Simulation summary

Formula; System; Functional; Remark; Result
hexagonal Sr (0001) deposited on tetragonal Sr4As2O (101); -; r²SCAN+rVV10; this method failed a lab check: work of separation; work of separation 0.68 J/m²
Mo3Ge/SiGe (110) Schottky junction; -; r²SCAN with HSE06 band edges; -; "electron barrier 0.61 eV; hole barrier 0.43 eV"
cubic MgAl2O4 (111) deposited on orthorhombic Ta3N5 (110); -; r²SCAN+rVV10; -; "work of separation 2.22 J/m²; shortest distance across 1.85 Å; interface dipole -2.67 eV"
tetragonal LaOBr (001) deposited on hexagonal WC (10-10); -; r²SCAN+rVV10; "an idealized interface; this method failed its lab check"; "inverse interface capacitance with relaxed ions 6.4 m²/F; added equivalent oxide thickness with relaxed ions 2.2 Å"
Pnnm CrB4(001) on R-3m Sb2Te3(0001); -; r²SCAN+rVV10; this method failed a lab check: work of separation; work of separation 0.90 J/m²
RuAl (110) deposited on zircon-type ScPO4 (100); -; r²SCAN+rVV10; this method failed its lab check; "work of separation 0.65 J/m²; work of adhesion (at most twice the metal's surface energy) 0.65 J/m²; contact angle 139 degrees"
Fm-3m CsH(100) on I41/a CaWO4(001); -; r²SCAN+rVV10 with HSE06 band edges; -; "valence offset (film less substrate) 3.57 eV; conduction offset (film less substrate) 1.21 eV"
trigonal Ge2As2Te5 (0001) deposited on orthorhombic Cs2P3 (111); -; r²SCAN+rVV10; -; "work of separation 0.31 J/m²; shortest distance across 3.74 Å; interface dipole 1.74 eV"
trigonal SrMg2Bi2 (10-11)/trigonal Sm2O2Se (01-11) heterointerface; -; r²SCAN+rVV10 with HSE06 band edges; 4f levels left out; "valence offset (film less substrate) 1.92 eV; conduction offset (film less substrate) -0.48 eV"
tetragonal TiSb2 (101)/tetragonal HgCdTe2 (100) [zincblende (110)] interface; -; r²SCAN+rVV10 with HSE06 band edges; this method failed a lab check: a barrier's change between two metals on one substrate; "electron barrier -0.26 eV; hole barrier 0.70 eV"
Pmmn Cu3Ge(100) on Pmc21 AlInN2(110) [wurtzite (10-10)]; -; r²SCAN+rVV10; this method failed a lab check: work of separation; work of separation 1.71 J/m²
zinc-blende BeTe (110) deposited on SiO2 (100) [P4_12_12]; -; r²SCAN+rVV10; -; shortest distance across 1.44 Å
tetragonal ZnGeAs2 (110)/hexagonal In2Se3 (10-10) heterointerface; -; r²SCAN+rVV10 with HSE06 band edges; -; "valence offset (film less substrate) 0.96 eV; conduction offset (film less substrate) 0.12 eV"
ScIr/4H-SiC (0001) Schottky junction; -; r²SCAN with HSE06 band edges; this method failed its lab check; "electron barrier 1.42 eV; hole barrier 1.72 eV"
tetragonal TiAl3 (112)/monoclinic ScAl3N4 (010) [wurtzite (11-20)] interface; -; r²SCAN+rVV10 with HSE06 band edges; this method failed a lab check: a barrier's change between two metals on one substrate; "electron barrier 1.79 eV; hole barrier 3.25 eV"
zinc-blende BeTe (110) deposited on cubic SiGe (110); -; r²SCAN+rVV10; -; "work of separation 1.80 J/m²; shortest distance across 2.23 Å; interface dipole -0.59 eV"
Cr(110) on CaMoO4(001) (scheelite structure); -; r²SCAN+rVV10; this method failed a lab check: a work of adhesion's change between two substrates; "work of separation 1.82 J/m²; work of adhesion (at most twice the metal's surface energy) 1.82 J/m²; contact angle 115 degrees"
Ca2N/Cd2SeTe (001) Schottky junction; -; r2SCAN; -; interface energy -2.23 J/m²
interfacial hydrogen interstitial in the ZrB2(0001)/GaN(0001) contact; 0.71×10¹⁴ atoms/cm²; r2SCAN; "an idealized interface; this method failed its lab check on Si and Ge"; shift of the electron barrier (doped less clean) -0.04 eV
amorphous Mg2Pr2O5 on top of GaN; -; r²SCAN with hybrid band edges; "a learned potential made the glass; this method failed a lab check: barrier for electrons; 4f levels left out"; electron barrier 1.213 eV
cubic La2Hf2O7 (110)/cubic PbTiO3 (110) heterointerface; -; r²SCAN+rVV10 with HSE06 band edges; -; "valence offset (film less substrate) -0.68 eV; conduction offset (film less substrate) 2.52 eV"
crystalline Ta3TiN4 on amorphous ZrO2, with 2 O/nm² at the interface; -; r2SCAN; a learned potential made the glass; "work function of the parted electrode 4.639 eV; unrelaxed work of separation 3.862 J/m²"
rhombohedral Ga2O3 (0001) deposited on tetragonal HfO2 (001); -; r²SCAN+rVV10; -; "work of separation 1.28 J/m²; shortest distance across 1.90 Å; interface dipole -0.25 eV"
CrHf on amorphous HfSiO4; -; r2SCAN; "a learned potential made the glass; this method failed a lab check: effective work function on HfO₂"; effective work function 3.930 eV
tetragonal Tb2O2Te (101) deposited on cubic CeO2 (111); -; r²SCAN+rVV10; -; "work of separation 0.99 J/m²; shortest distance across 2.28 Å; interface dipole -1.30 eV"
orthorhombic Ag3Sn (001) deposited on tetragonal NbO2 (100); -; r²SCAN+rVV10; this method failed a lab check: work of separation; work of separation 0.71 J/m²
SrZr0.25Hf0.75O3/LaGa0.5Sc0.5O3 on KNbO3(001); -; a dielectric-dependent hybrid with spin–orbit coupling; -; "hole barrier from the first layer into the second -0.478 eV; calculated first layer's gap 6.178 eV; calculated second layer's gap 6.508 eV"
Ti3Ga/InP (110) Schottky junction; -; r2SCAN; -; interface energy -0.17 J/m²
crystalline NbWC2 on amorphous ZrO2, with 4.5 O/nm² at the interface; -; r²SCAN with HSE06 band edges; "a learned potential made the glass; doubtful"; hole barrier 3.884 eV
VPd3 on β-Ga2O3(010); -; r²SCAN with HSE06 band edges; this method failed its lab check; "electron barrier 0.64 eV; hole barrier 3.55 eV"
fcc Co (110) deposited on cubic ScNiSb (110); -; r²SCAN+rVV10; -; "shortest distance across 2.51 Å; interface dipole 0.69 eV"
InP0.75As0.25/Al0.4375In0.5625As interface, coherently strained to (001)-oriented InP; -; HSE06 with spin–orbit coupling; -; "electron barrier from the first layer into the second 0.264 eV; hole barrier from the first layer into the second -0.065 eV; calculated first layer's gap 1.094 eV; calculated second layer's gap 1.293 eV"